Computed values

Compound	Space group	Case	Method	Result
K2NaP	R3m	temperature: 300	Boltzmann equation in the hybrid HSE06	average fractional linewidth Γ/ω at T = 300 K from the HSE06 phonon BTE 8.27 %
BiNiO3	P-1	temperature: 300	Boltzmann equation in the hybrid HSE06	average fractional linewidth Γ/ω at T = 300 K from the HSE06 phonon BTE 3.56 %; ratio of coherences' conductivity κC to total lattice thermal conductivity at 300 K (Boltzmann equation, HSE06) 18.77 %
CuPtO2	Pmna	temperature: 300	Boltzmann equation in the hybrid HSE06	average fractional linewidth Γ/ω at T = 300 K from the HSE06 phonon BTE 0.52 %; ratio of coherences' conductivity κC to total lattice thermal conductivity at 300 K (Boltzmann equation, HSE06) 0.19 %
delafossite CuFeO2	R-3m	temperature: 300	Boltzmann equation in the hybrid HSE06	average fractional linewidth Γ/ω at T = 300 K from the HSE06 phonon BTE 1.90 %; ratio of coherences' conductivity κC to total lattice thermal conductivity at 300 K (Boltzmann equation, HSE06) 0.74 %